- zinc-blende Si<sub>0.5</sub>Ge<sub>0.5</sub>, F–Sn defect pair (F<sub>i</sub>–Sn<sub>Ge</sub>), ordered alloy, charge state -1: DFT-r2SCAN (remark: such values missed their lab check; one k-point can split like atoms by about 0.3 eV) initial-state E<sub>B</sub>(defective) − E<sub>B</sub>(pristine) for Ge 2p, averaged over 3 atoms 2.5 Å from the defect center -0.53 eV, initial-state E<sub>B</sub>(defective) − E<sub>B</sub>(pristine) for Ge 2p, averaged over 4 atoms 4.6 Å from the defect center -0.27 eV, initial-state E<sub>B</sub>(defective) − E<sub>B</sub>(pristine) for Ge 2p, averaged over 2 atoms 6.1 Å from the defect center -0.34 eV
- Pd-site Bi in amorphous Pd<sub>78</sub>Cu<sub>6</sub>Si<sub>16</sub>, averaged over sites: DFT-r2SCAN (remark: not checked against measurements; a learned potential made the glass; only 2 sites gave a value; sites were chosen for an easy hop of the host's atom) impurity–vacancy binding energy with a neighboring V_Pd (positive values mean attraction) 0.27 eV, E<sub>m</sub> (hop into adjacent Pd vacancy) 0.51 eV
- interstitial O<sub>2</sub> in a-InGaZnO<sub>4</sub>, adjacent to a void, where the 0 charge state is a spin-triplet O<sub>2</sub> molecule with one O coordinated to In at 2.62 Å and the other to no cation, E<sub>F</sub> at the conduction band edge, with respect to gaseous O<sub>2</sub>: DD-PBE0 (remark: a learned potential made the glass; not checked against measurements, and a related check on crystals missed; without dispersion; one site in one model; includes a lasting rearrangement of the glass) E<sub>form</sub>, charge state -2 -1.40 eV
- defect-free O site near the all-amorphous interface of Al<sub>2</sub>O<sub>3</sub> on InGaZnO<sub>4</sub>, 5.1 Å into the amorphous Al2O3 from interface 2, total charge +1, reaction: O-H → H on another O, sought towards the channel's middle: DFT-r2SCAN (remark: one path at one site in one model; not checked against measurements) activation energy of the forward reaction 0.23 eV, E<sub>TS</sub> − E<sub>FS</sub> 1.08 eV, reaction energy (negative = exothermic) -0.85 eV
- Si<sub>2</sub>H<sub>6</sub>* + I* -> SiH<sub>3</sub>SiH<sub>2</sub>* + HI* step on the Si-terminated Mo<sub>3</sub>Si(110) slab: rev-vdW-DF2 TS Si···H distance (bond cleavage) 4.22 angstrom, H···I distance in the TS geometry (bond making) 1.64 angstrom, imaginary frequency of the transition state (magnitude, rigid slab) 113 1/cm, net Bader charge of the adsorbate at the transition state -0.23 e, zero-point energy correction to the forward activation energy -0.07 eV
- reaction CoH(tmeda)Cl* → Co(tmeda)Cl* + H* on Al/Co-terminated CoAl(110), tmeda: tetramethylethylenediamine: harmonic transition-state theory on RPBE//rev-vdW-DF2 lg(k<sub>rev</sub>/s⁻¹) at 300 °C, site-normalised, unit coverages 10.3
- F-terminated m-ZrO<sub>2</sub>(-111) (18.0 F nm⁻²), reaction Zr* + pyridine(g) → Zr(py)* (py = pyridine) at a top Zr atom (originally bonded to already come out onto the surface, 6.4 Å from its site, and has 6 F), surface: rebuilt, cell area: 1.33 nm²: RPBE//r²SCAN+rVV10 (remark: not checked against measurements; includes a rearrangement of the surface; the surface has many rebuilt forms, and lower ones may exist; the surface is metastable, as it has a lower form) ΔE of ligand uptake -0.21 eV
- AlH2 adsorbed on Al-terminated Al3Ta(110): rev-vdW-DF2 shortest bond between an Al atom of the adsorbate and an Al atom of the surface 2.62 angstrom, shortest Al–Ta bond length between adsorbate and surface 2.69 angstrom, shortest H–Al bond length between adsorbate and surface 1.75 angstrom, maximum Al-H bond length within the adsorbate 1.79 angstrom
- gas-phase ion-pair formation e⁻ + Zr(NMe2)(OH) → Zr(NMe2)⁺ (rearranged) + OH⁻ + e⁻: ωB97M-V//ωB97X-D3(BJ) (remark: not checked against measurements; a ground state's spin is unsure; spin-contaminated) thermochemical threshold at 0 K 9.47 eV
- aqueous equilibrium [Ru(H2O)6]³⁺ + C6H5O7³⁻ ⇌ [Ru(C6H5O7)(H2O)3] + 3 H2O, ligand, in any protonation state: citrate: ωB97M-V/SMD//B3LYP-D4 with no outer waters (remark: this method missed its lab check; the method's mean absolute error on like measurements is 8.1 log units) log10 of the complex formation constant at 25 °C 42.3, standard free energy of reaction (ΔG°_r, 25 °C) -241.2 kJ mol⁻¹
- β-Si3N4(0001) with 6.0 NH2 and 6.0 NH per nm², Cl atom (bonded to Si; Cl-Si 2.04 Å; one of 4 alike) of intact adsorbed Si2Cl6, coverage 0.67 per nm²: r²SCAN on r²SCAN+rVV10 geometries Cl Bader charge (ground state) -0.73 e, final-state Bader charge of Cl, including the core-hole charge 0.03 e, extra electrons in the adsorbate's Bader volumes with the core hole relative to the ground state (overestimate of charge transfer) 0.10, max–min spread in initial-state Cl 2p3/2 chemical shifts among like atoms 0.39 eV
- amorphous InGaZnO_x (In/Ga/Zn molar ratio 1/1/2), O atom (neighbours Zn at 1.96 Å (which has 4 O), Zn at 1.98 Å (4 O), Zn at 2.01 Å (4 O), In at 2.20 Å (6 O); 2.57 Å from the defect) at an O vacancy (charge 0; the missing O was bonded to 1 Ga and 3 Zn; nearest metals Ga at 1.4 Å, Zn at 1.7 Å, Zn at 2.0 Å, Zn at 2.2 Å and In at 2.9 Å): HSE06 on r²SCAN geometries (remark: such values missed their lab check; a learned potential made the glass) ¹⁷O QCC (C_Q) -1.47 MHz, EFG asymmetry parameter η 0.83
- extra Cs atom in FSG dielectric (SiOF) (7% F), charge q = +1, average of all cells: DD-PBE0 on r²SCAN geometries (remark: not checked against measurements; the glass is a bond-switching model) E<sub>m</sub> for migration 10 Å away from the lowest-energy site 1.86 eV
- Ti at the Σ7(111) twist GB in fcc Cu, replacing the most tightly squeezed copper atom, one solute atom for every 1.16 nm²: DFT-r2SCAN (remark: this method missed its lab check) ΔE<sub>seg</sub> (bulk Cu substitutional reference, negative = exothermic segregation) -0.08 eV
- gas-phase dissociative electron attachment e⁻ + SiH2(NMe2) → SiH(NMe2) + H⁻: CCSD(T)//ωB97X-D3(BJ) (remark: not checked against measurements) thermochemical threshold at 0 K 1.38 eV
- parallel-stacked 6-layer WSe<sub>2</sub> with an AbA BcB AbA BcB AbA BcB sequence, stacking listed bottom to top, anions in uppercase: rev-vdW-DF2 with spin-orbit coupling (remark: not checked against measurements) contribution of layer 6 from the bottom to the valence band maximum 3 %, CBM energy at 0.56 of the distance from Γ to K, referenced to the top-surface vacuum level -4.162 eV, layer-projected weight of the conduction band minimum (CBM) on layer 1 from the bottom 6 %, layer-projected weight of the conduction band minimum (CBM) on layer 2 from the bottom 14 %, layer-projected weight of the conduction band minimum (CBM) on layer 3 from the bottom 29 %, layer-projected weight of the conduction band minimum (CBM) on layer 4 from the bottom 23 %
- HfZrO4 [Pc], Si on Hf's site, polar orthorhombic phase, Hf and Zr in alternate (001) planes, charge 0, atom: O with 2 Zr at 2.04 to 2.17 Å and 1 Hf at 2.07 Å, 2.4 Å from the defect: PBEsol ΔSCF on r²SCAN geometries (remark: such values missed their lab check) O 1s XPS chemical shift vs. the equivalent site in the defect-free crystal -0.75 eV, O 1s core-level binding energy shift relative to the average over O sites in the perfect crystal -0.52 eV
- Ti(NH<sub>3</sub>)Cl<sub>4</sub>(ads) → TiCl<sub>4</sub>(ads) + NH<sub>3</sub>(ads) on mixed-terminated (N/Ti) TiN(100): harmonic transition-state theory on RPBE//rev-vdW-DF2 (remark: a lower minimum than the products' lies just after the saddle; only an estimate, as no saddle converged) lg(k<sub>rev</sub>/s⁻¹) at 300 °C, site-normalised, unit coverages 11.2
- tetragonal (P42/nmc) HfO2, clamped to the polar phase's (001) plane at 0% biaxial strain, in its own lowest orientation: r²SCAN+rVV10 Born effective charge Z* of Hf (average) 5.26 e, Born effective charge Z* of O (average) -2.63 e
- GaAs (F-43m) at a substitutional Te doping level of 8.1×10²⁰ cm⁻³ (As-site dopant fraction x = 3.7%), periodic dopants in the neutral charge state, lattice vectors of the r2SCAN-relaxed undoped host, spin-orbit effects omitted: TASK on r²SCAN geometries (remark: not checked against measurements) height of the L valley above the bottom of the conduction band in the pure host 0.337 eV, L-valley energy relative to the conduction band edge (doped minus undoped) -0.026 eV
- a-SiO<sub>2</sub> (4.1 OH/nm²), reaction O-H* + Hf(MeCp)2Me(OMe) → O-Hf(MeCp)2Me* + MeOH (Hf(MeCp)2Me(OMe) = methoxo(methyl)bis(methylcyclopentadienyl)hafnium) at a full inhibitor layer of (dimethylamino)trimethylsilane (bound by SiMe3(NMe2) + H* → SiC3H9* + C2H7N; 2.8 per nm²), in-plane cell area 1.45 nm²: r²SCAN+rVV10 (remark: not checked against measurements; a higher saddle may lie on the way; one patch of a glass that a learned potential made; the slab has a lower form) saddle-point energy relative to the isolated reactants 2.38 eV, energy barrier with respect to the adsorbed state 3.08 eV, transition-state destabilization by the inhibitor (positive if raised), inhibited minus uninhibited surface at their respective best sites 3.19 eV
- polar orthorhombic (Pca21) Hf0.5Zr0.5O2 with La on 6.25% of the cation sites, Ti on 3.12% of the cation sites and compensating vacancies on 1.56% of the O sites, stress-free, one quasi-random Zr15Hf14La2TiO63 cell: r²SCAN+rVV10 volume per cation site 34.04 Å^3, mean displacement of the anions along the polar axis from the cubic fluorite positions 0.272 angstrom
- the reaction Al(N(CH3)3)* → Al* + N(CH3)3* on Ni(111): RPBE//rev-vdW-DF2 (remark: this method puts whole depositions too far uphill) energy of reaction with all species adsorbed separately 0.80 eV
- lone molybdenum adatom at a close-packed Mo(110) step: DFT-PBEsol (remark: the same calculation in r2SCAN+rVV10 missed its lab check on metal adatoms) E<sub>ad</sub> at the lower side of the step edge (isolated-atom reference, negative = stable) -6.529 eV